First-principles data

r2SCAN meta-GGA run on lithium manganese platinum oxide (Li2MnPtO6) (C2) finished: μ0M = 0.11 T, spin polarization at the Fermi level = 100 %
r2SCAN shifted to the HSE06 gap run on Sc3BSe6 (Cmc2_1) finished: n∞ = 2.88, electronic contribution to the dielectric constant = 8.31, refractive index n (λ = 589 nm) = 3.33, birefringence Δn at long wavelengths = 0.086, birefringence Δn at 589 nm = 0.254, direct-transition absorption onset at α = 1 × 10⁴ cm⁻¹ = 2.12 eV
r2SCAN+U+rVV10 run on thallium indium chromium bromide (Tl2InCrBr6) (P2_1/c) finished: max. atomic-sphere spin moment ms = 3.07 μ_B, min E(other magnetic orders) − min E(altermagnetic orders) = -3.5 meV per magnetic atom
r2SCAN+rVV10 run on Cu(O2)F3 (P2/m) finished: shear modulus = 22.5 GPa, Young's modulus of elasticity = 56.6 GPa, Poisson ratio (ν) = 0.25, mass per unit volume = 3.51 g/cm³, B = 25.0 GPa, Ranganathan–Ostoja-Starzewski anisotropy index = 6.5
r2SCAN+rVV10 shifted to the HSE06 gap run on Pb(SH)Br (C2/m) finished: direct-transition absorption onset at α = 1 × 10⁴ cm⁻¹ = 3.10 eV, theoretical blueshift of the absorption onset from the bandgap = 0.23 eV, direct-transition absorption onset at α = 10 × 10⁴ cm⁻¹ = 3.88 eV, absorption coefficient at 589 nm from direct transitions = 0.00 per μm, ideal solar cell efficiency η (thickness L = 0.5 μm, direct absorption) = 3.0 %
r2SCAN meta-GGA run on copper indium germanide (Cu2InGe) (P2_1/m) finished: unscreened plasma frequency = 6.88 eV, √⟨v_F²⟩ = 9.89 ×10⁵ m/s, electrical resistivity times electron MFP = 10.9 ×10⁻¹⁶ Ω m², ωp,min = 6.35 eV, highest plasma frequency ωp in any direction = 7.54 eV, resistivity–mean free path product along the best axis = 9.20 ×10⁻¹⁶ Ω m²
r2SCAN meta-GGA run on Ta2NbB6 (P6/mmm) finished: real dielectric function ε1(633 nm) = -15, ε2 at 633 nm = 18
r2SCAN+rVV10 run on InCmCl6 (C2) finished: formation enthalpy = -1.98 eV per atom
r2SCAN meta-GGA run on Au8In3Ga2 (C2/m) finished: reflectivity (450 nm) = 73 %, reflectivity (550 nm) = 77 %, reflectivity (633 nm) = 78 %, reflectivity (650 nm) = 77 %
r2SCAN meta-GGA run on intermetallic Mg5AuZn4 (P4/mmm) finished: volume per atom = 17.4 Å3/atom
r2SCAN meta-GGA run on rubidium protactinium molybdenum oxide (Rb2PaMoO6) (I4/mmm) finished: first-neighbor distance r(Mo–O) = 1.88 angstrom, first-neighbor distance r(Pa–O) = 2.13 angstrom, first-neighbor distance r(Rb–O) = 2.97 angstrom
r2SCAN+rVV10 run on francium copper sulfide (FrCuS) (Cmcm) finished: main component Vzz of the EFG tensor at S = -4.79 ×10²¹ V/m², S quadrupolar asymmetry parameter ηQ = 0.70, absolute value of the nuclear quadrupole coupling constant of sulfur = 8.03 MHz, highest S NQR frequency = 4.33 MHz
r2SCAN meta-GGA run on intermetallic Lu3Tl5 (Cmcm) finished: electronic DOS at the Fermi energy = 0.47 per eV per atom
r2SCAN meta-GGA run on Cs2B4O5(OH)4·H2O (P-1) finished: volume per atom = 11.8 Å3/atom
r2SCAN meta-GGA run on ordered In0.8Ga0.2 (P4/nbm) finished: average Bader charge of In = 0.10 e, average Bader charge of Ga = -0.39 e
r2SCAN meta-GGA run on intermetallic Y2RhZn (P4/mmm) finished: energy width ΔE of the hyperbolic window = 0.00 eV, average interband ε₂ between 800 and 2500 nm = 19
r2SCAN meta-GGA run on strontium calcium tin nitride (Sr4Ca3Sn3N2) (Cmmm) finished: formation enthalpy = -0.87 eV per atom
r2SCAN meta-GGA run on PtCuGa2 (P-1) finished: volume per atom = 15.4 Å3/atom
r2SCAN+U run on copper vanadium oxide (Cu2V2O7) (C2/m) finished: net magnetic moment μ = 0.00 μB per atom
r2SCAN meta-GGA run on Nb6WPt (I4/mmm) finished: niobium 4d occupation number per atom = 4.2, centroid of the occupied Nb 4d PDOS (EF = 0) = -2.09 eV, tungsten 5d occupation number per atom = 5.0, centroid of the occupied W 5d PDOS (EF = 0) = -2.13 eV, platinum 5d occupation number per atom = 8.7, centroid of the occupied Pt 5d PDOS (EF = 0) = -4.41 eV
r2SCAN meta-GGA run on strontium copper gallium sulfide (SrCu2GaS4) (I-42m) finished: unscreened plasma frequency = 1.60 eV, √⟨v_F²⟩ = 2.54 ×10⁵ m/s, electrical resistivity times electron MFP = 50.3 ×10⁻¹⁶ Ω m², ωp,min = 0.49 eV, highest plasma frequency ωp in any direction = 1.93 eV, resistivity–mean free path product along the best axis = 34.7 ×10⁻¹⁶ Ω m²
r2SCAN meta-GGA run on LaMg2Sn2 (I4/mmm) finished: stiffness matrix element C11 = 90.0 GPa, stiffness matrix element C12 = 34.9 GPa, stiffness matrix element C13 = 37.3 GPa, stiffness matrix element C33 = 82.8 GPa, stiffness matrix element C44 = 16.4 GPa, stiffness matrix element C66 = 33.1 GPa
r2SCAN+rVV10 run on C6H8CuIN2 (P2_1/c) finished: conduction-band effective mass along b = 2.2 m_0, effective mass mn* for electrons 5° away from the a axis = 3.2 m_0, electron mass 5° off the ab-plane normal = 5.2 m_0
r2SCAN+U+rVV10 run on rubidium mercury manganese bromide (RbHgMnBr5) (C2/c) finished: rubidium 4p occupation number per atom = 6.0, occupied Rb 4p band centre relative to the VBM = -9.27 eV, mercury 5d occupation number per atom = 10, occupied Hg 5d band centre relative to the VBM = -5.69 eV, manganese 3d occupation number per atom = 5.2, occupied Mn 3d band centre relative to the VBM = -2.84 eV